First-principles data

DD-r2SCAN run on monoclinic HfO2 (P21/c), P on O's site, on the O site with 3 Hf neighbours at a mean 2.08 Å, net spin 0 μB at charge +5 and 1 μB at charge +4, in a metastable form at charge +4 (remark: it has rearranged away from the named sites; one charge is never the lowest (negative U); such barriers missed their lab check, and real ones can be far lower) finished: classical electron-capture energy barrier from the crossing of the configuration-coordinate curves, initial charge +5 = 1.64 eV, non-radiative electron-capture barrier by Marcus theory, starting from charge state +5 = 0.15 eV